Calculated properties

formula & symmetry & case & theory & remark & result \\
\hline
NbCoAl intermetallic & Pnma & (100) face, 6.0 Å film & MACE-MPA-0 (machine-learned potential) & - & surface energy 2.2 J/m² \\
hexagonal KLiSO$_4$ & - & N on the O site (2-fold site), 1 in 24 & HSE & doubtful: it includes the strain energy of another functional's geometry & substitution energy 5.3 eV \\
LiNbO3-type ZnSnO$_3$ & - & Ta on the Zn site, 1 in 8 & GGA-PBEsol & - & substitution energy -0.8 eV \\
Ru$_2$NiAl$_3$ intermetallic & P4/mmm & - & r²SCAN & - & lattice constant a 2.975 Å; lattice constant c 8.689 Å; density 7.378 g/cm³; mean distance to the nearest neighbour 2.542 Å; shortest distance between two atoms 2.530 Å \\
AlBN$_2$(11$\bar{2}$0) surface & R3m & 8.5 Å film & GGA-PBEsol & - & surface energy 1.4 J/m² \\
silver molybdenum bromide (Ag$_2$MoBr$_6$) & R$\bar{3}$ & - & r²SCAN+rVV10 & - & energy of formation -0.8 eV per atom \\
TiCoGe2 & P4/nmm & neutral Ti vacancy, 32-atom cell & HSE & - & density of states within about 0.4 eV of the Fermi level 0.359 states/eV per atom \\
MgZnSn intermetallic & Cmc2$_1$ & Cd on the Zn site, 1 in 8 & r²SCAN & - & substitution energy 0.2 eV \\
ZrFe6P4 & P-6m2 & neutral Fe vacancy (12-fold site), 33-atom cell & r²SCAN & - & density of states within about 0.4 eV of the Fermi level 0.651 states/eV per atom \\
AuIn$_2$ intermetallic & Fm$\bar{3}$m & Sr on the In site, 1 in 16 & r²SCAN & - & lattice constant a 6.641 Å; mean distance from the doped site to its 4 nearest neighbours 2.990 Å; change in volume per atom 3.100 % \\
La$_2$Fe$_2$P$_2$N & C2/m & - & PET-OMat-S (machine-learned potential) & - & shear modulus (Hill average) 64.60 GPa; Young's modulus (Hill average) 163.2 GPa; Poisson's ratio (Hill average) 0.263; longitudinal speed of sound in a polycrystal 5.509 km/s; transverse speed of sound in a polycrystal 3.124 km/s; elastic Debye temperature 404.7 K \\
NiAs-type AuSn & - & - & LDA+SOC & - & density of states within about 0.4 eV of the Fermi level 0.355 states/eV per atom \\
RuNiCu$_2$ intermetallic & R3m & - & r²SCAN & without LO-TO splitting & top optical phonon 279 cm⁻¹ \\
MgCdSeTe & I2$_1$2$_1$2$_1$ & Al on the Mg site, 10% Al & HSE & - & calculated widest gap near the Fermi level 1.953 eV; calculated gap between filled and empty levels 0.000 eV \\
ordered NbS$_{0.5}$Se$_{0.5}$Te & P3m1, no. 156 & neutral selenium-on-tellurium antisite (Se$_{Te}$) (site 1 of 2), 24-atom cell & DFT-LDA & doubtful: the cells may differ in a second way, such as a distortion that only some of them made, so their differences needn't come from the stated change & density of states within about 0.4 eV of the Fermi level 0.678 states/eV per atom \\
Mg2PdAl & P63/mmc & (0001) surface, 17.2 Å film & BLYP & doubtful: it includes the strain energy of another functional's geometry & surface energy 0.5 J/m² \\
Fr2Cs2CuBr3 & Cmmm & - & MS1 & - & energy of formation -1.3 eV per atom \\
InB$_5$P$_3$As$_3$ & Cm & Te on the As site (next to 3 B and 1 In), 1 in 9 & GGA-PBEsol & - & density of states within about 0.4 eV of the Fermi level 0.173 states/eV per atom \\
titanium tantalum gallium carbide (Ti$_3$TaGa$_2$C$_2$) & P3m1 & Si on the C site (next to 6 Ti), 1 in 8 & vdW-DF3-opt2 & doubtful: it includes the strain energy of another functional's geometry & substitution energy 3.6 eV \\
Hf$_2$ZrFe$_6$Al$_3$ intermetallic & Immm & - & MACE-MPA-0 (machine-learned potential) & - & shear modulus (Hill average) 92.51 GPa; Young's modulus (Hill average) 230.7 GPa; highest zone-centre vibration of the computed cell 284.3 cm⁻¹; energy of mixing from HfFe2Al and ZrFe2Al in the Fm-3m structure 0.554 meV/atom; Poisson's ratio (Hill average) 0.247; longitudinal speed of sound in a polycrystal 5.639 km/s \\
yttrium scandium indium nitride (YScIn$_2$N$_4$) & P4mm & (110) face, 11.7 Å film & PET-MAD-S 1.6+D3(BJ) (machine-learned potential) & - & surface energy 1.3 J/m² \\
MgPdNiIn & F-43m & Cu substituting for Pd, 25% Cu & v2-sregTM & - & density of states within about 0.4 eV of the Fermi level 0.482 states/eV per atom \\
ordered InTe$_{0.75}$S$_{0.25}$ & Pm & - & HSE & - & calculated band gap 0.0 eV \\
potassium copper sulfide (KCu$_4$S$_3$) & P4/mmm & - & BLYP & - & density of states within about 0.4 eV of the Fermi level 0.500 states/eV per atom \\